{"compound": "AlAs (aluminum arsenide)", "system": "-1% uniaxial strain along [001]", "method": "PET-MAD-S 1.6 (machine-learned potential)", "E(ε) − E(0) [meV atom⁻¹]": 0.464, "uniaxial stress σ (positive in tension) [GPa]": -0.669}
{"compound": "Al3AsSb2", "space_group": "P3m1", "system": "+3% uniaxial strain along [0001]", "method": "PET-OMAD-S (machine-learned potential)", "E(ε) − E(0) [meV atom⁻¹]": 7.064, "uniaxial stress σ (positive in tension) [GPa]": 2.805}
{"compound": "trigonal TiSiC2", "space_group": "P3m1, trigonal", "system": "-1% uniaxial strain along [1-100]", "method": "DFT-PBE", "E(ε) − E(0) [meV atom⁻¹]": 0.960, "uniaxial stress σ (positive in tension) [GPa]": -2.577}
{"compound": "AlB2-type YB2", "space_group": "P6/mmm", "system": "-0.75% biaxial strain in the (10-10) plane", "method": "PET-MAD-S 1.6 (machine-learned potential)", "E(ε) − E(0) [meV atom⁻¹]": 1.443, "mean in-plane stress (negative in compression) [GPa]": -2.605}
{"compound": "BN", "space_group": "F-43m", "system": "+1.5% biaxial strain in the (001) plane", "method": "PET-OMat-S+D3(BJ) (machine-learned potential)", "E(ε) − E(0) [meV atom⁻¹]": 6.745, "mean in-plane stress (negative in compression) [GPa]": 12.26}
{"compound": "tetragonal B3N2As", "space_group": "I-4m2, tetragonal", "system": "-0.8% biaxial strain in the (001) plane", "method": "PET-MAD-S 1.6 (machine-learned potential)", "E(ε) − E(0) [meV atom⁻¹]": 1.217, "mean in-plane stress (negative in compression) [GPa]": -3.008}
{"compound": "tetragonal Ge2Si", "space_group": "I41/amd, tetragonal", "system": "+1% biaxial strain in the (001) plane", "method": "DFT-PBEsol", "E(ε) − E(0) [meV atom⁻¹]": 1.878, "mean in-plane stress (negative in compression) [GPa]": 1.366}
{"compound": "MgZnO2", "space_group": "R-3m", "system": "+0.8% uniaxial strain along [1-100]", "method": "rigid-ion Morse (force field)", "E(ε) − E(0) [meV atom⁻¹]": 0.496, "uniaxial stress σ (positive in tension) [GPa]": 2.093}
{"compound": "rutile stannic oxide", "space_group": "P42/mnm, tetragonal", "system": "-3% biaxial strain in the (001) plane", "method": "MACE-MPA-0+D3(BJ) (machine-learned potential)", "E(ε) − E(0) [meV atom⁻¹]": 20.56, "mean in-plane stress (negative in compression) [GPa]": -9.304}
{"compound": "wurtzite cadmium(II) sulfide", "space_group": "P63mc, hexagonal", "system": "+1.5% biaxial strain in the (0001) plane", "method": "DFT-PBEsol", "E(ε) − E(0) [meV atom⁻¹]": 2.893, "mean in-plane stress (negative in compression) [GPa]": 1.401}
{"compound": "beta-tin", "system": "-1.6% biaxial strain in the (001) plane", "method": "GFN1-xTB (tight binding)", "E(ε) − E(0) [meV atom⁻¹]": 9.569, "mean in-plane stress (negative in compression) [GPa]": -4.571}
{"compound": "GaAs (gallium(III) arsenide)", "system": "-1.5% uniaxial strain along [001]", "method": "Tersoff (force field)", "E(ε) − E(0) [meV atom⁻¹]": 1.520, "uniaxial stress σ (positive in tension) [GPa]": -1.421}
{"compound": "Al (aluminum)", "system": "+1.6% biaxial strain in the (111) plane", "method": "SevenNet-l3i5 (machine-learned potential)", "E(ε) − E(0) [meV atom⁻¹]": 1.717, "mean in-plane stress (negative in compression) [GPa]": 0.991}
{"compound": "tetragonal LaCo2B2", "space_group": "I4/mmm, tetragonal", "system": "+3% uniaxial strain along [001]", "method": "CHGNet 0.3.0 (machine-learned potential)", "E(ε) − E(0) [meV atom⁻¹]": 4.218, "uniaxial stress σ (positive in tension) [GPa]": 3.155}
{"compound": "Mo (molybdenum)", "system": "+1.5% shear strain between [110] and [001]", "method": "MEAM (force field)", "E(ε) − E(0) [meV atom⁻¹]": 1.259, "shear component of the stress tensor [GPa]": 1.727}
{"compound": "rock-salt SrSe", "space_group": "Fm-3m", "system": "+1.5% biaxial strain in the (001) plane", "method": "DFT-r2SCAN", "E(ε) − E(0) [meV atom⁻¹]": 4.271, "mean in-plane stress (negative in compression) [GPa]": 1.561}
{"compound": "layered lithium cobaltate", "system": "-3% biaxial strain in the (10-10) plane, other dimensions held", "method": "DFT-PBEsol", "E(ε) − E(0) [meV atom⁻¹]": 18.14}
{"compound": "zinc-blende aluminium phosphide", "system": "+1.2% biaxial strain in the (001) plane", "method": "GFN1-xTB (tight binding)", "E(ε) − E(0) [meV atom⁻¹]": 1.891, "mean in-plane stress (negative in compression) [GPa]": 1.130}
{"compound": "cubic Ni3Si (trinickel silicide)", "space_group": "Pm-3m, cubic", "system": "-0.8% uniaxial strain along [110]", "method": "PET-OMat-S (machine-learned potential)", "E(ε) − E(0) [meV atom⁻¹]": 0.648, "uniaxial stress σ (positive in tension) [GPa]": -2.468}
{"compound": "wurtzite beryllia", "system": "-1.5% biaxial strain in the (0001) plane, other dimensions held", "method": "Tersoff (force field)", "E(ε) − E(0) [meV atom⁻¹]": 6.037, "mean in-plane stress (negative in compression) [GPa]": -8.965}
{"compound": "Ag (elemental silver)", "system": "+3% shear strain between [001] and [110]", "method": "EAM (force field)", "E(ε) − E(0) [meV atom⁻¹]": 2.732, "shear component of the stress tensor [GPa]": 1.706}
{"compound": "zinc-blende Sn0.5Ge0.5", "system": "+1.5% biaxial strain in the (001) plane", "method": "GFN1-xTB (tight binding)", "E(ε) − E(0) [meV atom⁻¹]": 2.728, "mean in-plane stress (negative in compression) [GPa]": 1.012}
{"compound": "InAl2N3", "space_group": "I-4m2", "system": "-3% biaxial strain in the (001) plane", "method": "DFT-PBEsol", "E(ε) − E(0) [meV atom⁻¹]": 15.49, "mean in-plane stress (negative in compression) [GPa]": -7.164}
{"compound": "tetragonal InAl2P2As", "space_group": "I-4m2, tetragonal", "system": "+3% biaxial strain in the (001) plane, other dimensions held", "method": "revTPSS", "E(ε) − E(0) [meV atom⁻¹]": 19.52, "mean in-plane stress (negative in compression) [GPa]": 4.388}